Simulation summary

[optB88-vdW] TiO2(B), +2.4% biaxial strain in the (010) plane: electron effective mass = 1.95 m_0; vs experiment: unstrained TiO2 (anatase, I41/amd): electron mass 1 m_e (approximate)
[DFT (LDA)] GeSb2Se2Te2, sheet, +1.2% biaxial strain in its plane: electron effective mass = 0.10 m_0
[DFT-PBEsol] ordered Cd0.5Zn0.5WO4 (space group P2), -3% biaxial strain in the (010) plane: electron effective mass = 1.42 m_0
[DFT (LDA)] Zn3Cd3STe5 (space group Cm), -1% biaxial strain in the (001) plane: electron effective mass = 0.08 m_0
[rSCAN] 2H-SiC: electron effective mass = 0.35 m_0; vs experiment: SiC (alpha, wurtzite, P63mc): electron mass 0.6 m_e (300 K)
[DFT-r2SCAN] B1 KBr: electron effective mass = 0.39 m_0; vs experiment: electron mass 0.71 m_e (rock salt, polaron mass)
[DFT-r2SCAN] CaHfO2S (space group P4/mmm): electron effective mass = 0.43 m_0
[RPBE] Ti2ZrBa3O9 (space group Pmm2), at 4 GPa: electron effective mass = 0.77 m_0